At the r2SCAN+rVV10 level, the band of the bend of SiH bonded to three Si (4 modes per cell) at the reacting site before the step PH3(g) → PH2* + H* (at two bonded surface atoms (bare Si and bare Si)) on (110)-oriented silicon with hydrogen surface termination outside the reaction site (A_cell = 1.3 nm²) shows an intensity-weighted average harmonic wavenumber of 626 1/cm and a harmonic wavenumber after deuteration (H → D) of 468 1/cm.
At the PBEsol at r2SCAN's lattice level, the complex formed by a Ga atom occupying a Hf lattice site and a N atom occupying an O lattice site in HfO₄Zr (Pc, monoclinic) (polar orthorhombic phase, Hf and Zr in alternate (001) planes, charge +2, at a 4-fold site of O, C1 symmetry, local vibrational mode: the only one) (remark: its lab check passed, but had no case like this) shows a harmonic wavenumber of 940 1/cm.
At the HSE06 at r2SCAN's lattice level, the complex formed by an O atom occupying a C lattice site and an O atom occupying a C lattice site in 4H-CSi (4H polytype, charge 0, C1 symmetry, local vibrational mode: the highest of 2, mainly a stretch of Si-O) (remark: may lie within the host's longitudinal optical band) shows a harmonic wavenumber of 1007 1/cm.
According to r2SCAN+rVV10, the band of the bend of NH bonded to two Si (mixed with the Si-N stretch of NH2 bonded to Si; the 3rd highest in wavenumber of 3 such; one mode per cell) at the reacting site after the step N-H* + SiMe2(NMe2)2 → N-SiMe2(NMe2)* + HNMe2 on β-Si3N4(0001) with 6.0 NH2 and 6.0 NH per nm² (1.5 nm² cell) (remark: such values missed their lab check in r2SCAN+rVV10; the product may have lower forms) has a harmonic wavenumber of 861 1/cm.
According to r2SCAN+rVV10, the band of the O-H stretch of weakly hydrogen-bonded OH bonded to Si (the lower in wavenumber of 2 such; one mode per cell) at the reacting site before the step Hf-O-H* + ZrCl4 → Hf-O-ZrCl3* + HCl (earlier: HfCl4 binds at O-H and loses Cl as HCl, then H2O replaces the grafted group's Cl with OH, releasing HCl (three times)) on α-cristobalite SiO₂(101) with a single-silanol density of 4.9 nm⁻² (A_cell = 1.6 nm²) (remark: such values missed their lab check in r2SCAN+rVV10) has a harmonic wavenumber of 3683 1/cm and a harmonic wavenumber after deuteration (H → D) of 2683 1/cm.
According to ωB97X-D3(BJ), gaseous GeBr2I⁻ (singlet, anion of: dibromoiodogermyl radical) has an ω_1 (harmonic, 6 modes in ascending order) of 69 1/cm, an ω_2 (harmonic, 6 modes in ascending order) of 74 1/cm, an ω_3 (harmonic, 6 modes in ascending order) of 99 1/cm, an ω_4 (harmonic, 6 modes in ascending order) of 206 1/cm, an ω_5 (harmonic, 6 modes in ascending order) of 235 1/cm and an ω_6 (harmonic, 6 modes in ascending order) of 253 1/cm.
According to HSE06 at r2SCAN's lattice, C at an interstitial site in zinc-blende GeSi (F-43m, cubic) (an ordered alloy, charge +1, C2v symmetry, local vibrational mode: the highest of 4) has a harmonic wavenumber for a supercell of 64 lattice sites with single-k-point sampling of 895 1/cm.
At the r2SCAN+rVV10 level, the band of the rock of CH3 bonded to Si (the highest in wavenumber of 3 such; 3 modes per cell) at the reacting site after the step O-H* + SiMe3(NMe2) → O-SiMe3* + HNMe2 on hydroxyl-covered monoclinic HfO₂(001) with 7.6 bridged OH groups per nm² (A_cell = 1.1 nm²) (remark: such values missed their lab check in r2SCAN+rVV10; the product may have lower forms) shows an intensity-weighted average harmonic wavenumber of 852 1/cm and a harmonic wavenumber after deuteration (H → D) of 730 1/cm.
At the ωB97X-D3(BJ) level, gaseous CuClBr⁻ (singlet, anion of: bromochlorocopper) shows an ω_1 (harmonic, 4 modes in ascending order) of 95 1/cm, an ω_2 (harmonic, 4 modes in ascending order) of 96 1/cm, an ω_3 (harmonic, 4 modes in ascending order) of 220 1/cm and an ω_4 (harmonic, 4 modes in ascending order) of 367 1/cm.
At the r2SCAN level, the complex formed by Si on a lattice site and Sn on a lattice site in α-Ge (at the measured lattice, charge 0, C3v symmetry, local vibrational mode: the 2nd highest of 2, mainly a stretch of Sn-Si) shows a harmonic wavenumber of 377 1/cm, a harmonic wavenumber for a supercell of 64 lattice sites with single-k-point sampling of 366 1/cm and a harmonic LVM frequency ω with ³⁰Si instead of ²⁸Si as the defect Si atom of 367 1/cm.
At the ωB97X-D3(BJ) level, gaseous GeBr3⁻ (singlet, anion of: tribromogermyl radical) shows an ω_1 (harmonic, 6 modes in ascending order) of 78 1/cm, an ω_2 (harmonic, 6 modes in ascending order) of 79 1/cm, an ω_3 (harmonic, 6 modes in ascending order) of 106 1/cm, an ω_4 (harmonic, 6 modes in ascending order) of 233 1/cm, an ω_5 (harmonic, 6 modes in ascending order) of 233 1/cm and an ω_6 (harmonic, 6 modes in ascending order) of 259 1/cm.
According to HSE06-D3(BJ), the band of the antisymmetric C-H stretch of CH3 bonded to Si (6 modes per cell) at the reacting site after the step O-H* + SiMe3Cl → O-SiMe3* + HCl on OH-terminated α-Al₂O₃(0001) with 15.3 bridging OH nm⁻² (A_cell = 1.4 nm²) (remark: such values missed their lab check in r2SCAN+rVV10; the product may have lower forms) has an intensity-weighted average harmonic wavenumber of 3116 1/cm.